{"formula": "rhombohedral Ca₂Rh₃Al", "sg": "R3̄m, No. 166", "xc": "r²SCAN", "product of resistivity and electron mean free path along the c direction [10⁻¹⁶ Ω m²]": 16.27}
{"formula": "tetragonal Hf₂TaNbGe₂", "sg": "P4̄m2, No. 115", "xc": "r²SCAN", "product of resistivity and electron mean free path along the c direction [10⁻¹⁶ Ω m²]": 29.01}
{"formula": "tetragonal Sc₂Zr₂Cu", "sg": "I4/mmm, No. 139", "case": "in the Sc₂Zr₂Ag lattice", "xc": "r²SCAN", "product of resistivity and electron mean free path along the c direction [10⁻¹⁶ Ω m²]": 14.46}
{"formula": "tetragonal PdNiGe", "sg": "P4/nmm, No. 129", "xc": "r²SCAN", "product of resistivity and electron mean free path along the c direction [10⁻¹⁶ Ω m²]": 31.72}
{"formula": "rhombohedral ZnNi", "sg": "R3̄m, No. 166", "xc": "r²SCAN", "product of resistivity and electron mean free path along the c direction [10⁻¹⁶ Ω m²]": 6.013}
{"formula": "rhombohedral BaSrPtZn", "sg": "R3m, No. 160", "xc": "r²SCAN", "product of resistivity and electron mean free path along the c direction [10⁻¹⁶ Ω m²]": 31.84}
{"formula": "rhombohedral Hf₂TiN₂", "sg": "R3m, No. 160", "case": "in the Hf₂ZrN₂ lattice", "xc": "PBEsol", "product of resistivity and electron mean free path along the c direction [10⁻¹⁶ Ω m²]": 16.72}
{"formula": "tetragonal CdNi₂AuN", "sg": "P4/mmm, No. 123", "xc": "r²SCAN", "product of resistivity and electron mean free path along the c direction [10⁻¹⁶ Ω m²]": 11.21}
{"formula": "TaIrRhIn", "sg": "I-4m2", "case": "on the lattice of ZrIrRhIn", "xc": "r²SCAN", "product of resistivity and electron mean free path along the c direction [10⁻¹⁶ Ω m²]": 13.68}
{"formula": "tetragonal ZrNbV₂Ge₂", "sg": "P4mm, No. 99", "xc": "r²SCAN", "product of resistivity and electron mean free path along the c direction [10⁻¹⁶ Ω m²]": 35.54}
{"formula": "tetragonal Zr₂Ta₂Rh", "sg": "I4/mmm, No. 139", "xc": "r2SCAN+D3(BJ)-ATM", "product of resistivity and electron mean free path along the c direction [10⁻¹⁶ Ω m²]": 18.70}
{"formula": "tetragonal IrO₂", "sg": "P4₂/mnm, No. 136", "xc": "r²SCAN", "product of resistivity and electron mean free path along the c direction [10⁻¹⁶ Ω m²]": 16.04}
{"formula": "tetragonal SrCd₂Si₂", "sg": "I4/mmm, No. 139", "xc": "r²SCAN", "product of resistivity and electron mean free path along the c direction [10⁻¹⁶ Ω m²]": 40.34}
{"formula": "hexagonal SrPt₂Cd₃", "sg": "P6/mmm, No. 191", "xc": "r²SCAN", "product of resistivity and electron mean free path along the c direction [10⁻¹⁶ Ω m²]": 8.177}
{"formula": "Zr4Mo", "sg": "I4/m", "case": "on the lattice of Ti4Mo", "xc": "PBEsol", "product of resistivity and electron mean free path along the c direction [10⁻¹⁶ Ω m²]": 5.095}
{"formula": "tetragonal CaPd₂PSi", "sg": "I4mm, No. 107", "case": "in the CaPd₂PAs lattice", "xc": "PBEsol", "product of resistivity and electron mean free path along the c direction [10⁻¹⁶ Ω m²]": 10.77}